Calculated properties

tetragonal PtS, Si on the S site, 1 out of 16
functional: TPSS
remark: doubtful: it includes the strain energy of another functional's geometry
ΔE_sub: 1.54 eV